Simulation summary

tetragonal Hf4RhRu in P4/mmm by DFT (r2SCAN) (remark: doubtful) → volume 18.4 Å3/atom
tetragonal PtF2 (platinum(II) fluoride) in P4_2/mnm, on the lattice of NiF2 by DFT (LDA) (remark: doubtful: a missing or small moment may come from starting with too little spin, or none) → electronic density of states near the Fermi level (within about 0.2 eV) 0.553 states/eV per atom
trigonal BeMg7S6Se2 in P3m1 by PET-MAD-S 1.6 (machine-learned potential) → B0 57 GPa
orthorhombic N2Sc4Te3 in Pnma, -3% uniaxial strain along [100] by hybrid DFT (HSE06) → computed Eg^dir 1.819 eV, energy difference ΔE with respect to the unstrained lattice 5.926 meV/atom, stress along the uniaxial loading direction (positive for tension) -2.796 GPa
rhombohedral CGe8Sn in R3m by r²SCAN+rVV10 → computed electronic band gap 0.00 eV
ScMn2Ge4 in I4/mmm by DFT (PBEsol) → magnetic moment per atom 0.78 Bohr magnetons per atom
PbZnS2 in P4/mmm by hybrid DFT (HSE06) → electronic density of states near the Fermi level (within about 0.2 eV) 0.130 states/eV per atom
Cs2LiMnH6 in P-3m1 by PET-OMat-S (machine-learned potential) → B0 17 GPa
orthorhombic BiCs3O4 in Imm2 by BEEF-vdW → electron effective mass 0.63 m_0
orthorhombic Ge4NbTa2Ti3 in Amm2 by DFT (PBEsol) → electronic density of states near the Fermi level (within about 0.2 eV) 0.356 states/eV per atom
Ta6Pt7 in R-3m by PET-OMat-S (machine-learned potential) (remark: without LO-TO splitting) → highest phonon wavenumber at q = 0 (without LO–TO splitting) 266 1/cm
KCeRu2O6 in P4/mmm by LAK (remark: doubtful: the cells may be in different spin or electronic states, so their differences needn't come from the stated change) → magnetic moment per atom 0.38 Bohr magnetons per atom